gas-phase reaction TeH(NEtMe) → TeH(NHMe) + C2H4 by transition-state theory on PBE0-D3(BJ) (remark: not checked against measurements) → log10 of the high-pressure-limit rate constant in s⁻¹ at 200 °C -14.6, log10 of the high-pressure-limit rate constant in s⁻¹ at 300 °C -9.7, log10 of the high-pressure-limit rate constant in s⁻¹ at 400 °C -6.2
bare Ru(0001), reaction HfCp2Cl2 → C10H9Cl2Hf* + H* (by C-H scission; HfCp2Cl2 = dichlorobis(cyclopentadienyl)hafnium), 1.01 nm² cell, gas at 10 Pa by transition-state theory on r2SCAN+rVV10 (remark: this method missed its lab check on sticking probabilities; a higher saddle may lie on the way; a lower path may exist; assumes that the H is carried off; other bonds change too; with estimated vibrations) → log10 of net reaction events per site per second at 150 °C, disregarding competing reactions 4.1, log10 of net reaction events per site per second at 250 °C, disregarding competing reactions 4.1, log10 of net reaction events per site per second at 350 °C, disregarding competing reactions 4.0, log10 of net reaction events per site per second at 450 °C, disregarding competing reactions 4.0
amorphous Ga-Zn mixed oxide with a molar Ga-to-Zn ratio of 1:5, O atom (bonded to 1 Ga and 3 Zn at 1.92 to 2.08 Å), defect-free, quenched sample 1 by HSE06 on r2SCAN geometries (remark: such values missed their lab check; a learned potential made the glass) → C_Q (e²qQ/h) of ¹⁷O 2.15 MHz
interstitial O in amorphous In-Ga-Zn oxide (In:Ga:Zn = 4:1:1), at a site where it rests at charge 0 as a peroxide ion, with O bonded to In at 2.21 Å, In at 2.24 Å, and O bonded to In at 2.16 Å, In at 2.19 Å, In at 2.36 Å, Fermi level at the conduction band minimum, against ½O2 by HISS (remark: a learned potential made the glass; not checked against measurements, and a related check on crystals missed; a single hole may be bound too weakly; one site in one model; includes a lasting rearrangement of the glass) → ΔEf (charge -1) 0.05 eV